First-principles data

clean monoclinic ZrO2(-111) surface, etch step SF6(g) → F (on 1 Zr) + F (on 2 Zr) + SF4 (on 1 Zr), where the SF4 is held only through its F, with no bond from its S to the surface (SF6 breaking its S-F bond), cell area 1.33 nm²
functional: HSE06-D3(BJ)//r²SCAN+rVV10
remark: not checked against measurements
ΔE_rxn for the same dissociation from isolated reactants to the lowest-energy product located (not necessarily the bonding shown in the equation): -2.12 eV